Calculated properties

optPBE-vdW run on C18H19I2FeN6O3S2 (space group Cc) finished: theoretical energy band gap = 0.44 eV
SCAN run on BaSrRhGe (barium strontium rhodium germanide) (space group R3m) (remark: doubtful) finished: Fermi-surface average of vF = 2.363 10⁵ m/s
DFT-PBEsol run on CsSrP (cesium strontium phosphide) (space group P4/nmm) finished: volume per atom = 37.5 A^3/atom
mBEEF run on scheelite-type BaWO4 (space group I41/a), uniaxially strained by -2.4% along [001] finished: strain-induced change in total energy = 1.989 meV atom⁻¹, tension-positive uniaxial stress = -1.353 GPa